Crystal  Space group  Case  Theory  E_strained − E_unstrained [meV per atom]  Average in-plane stress (σxx + σyy)/2 (tensile > 0) [GPa]
InBi  P4/nmm  +4.5% biaxial strain in the (100) plane, other dimensions held  MACE-MPA-0 (machine-learned potential)  15.75  1.548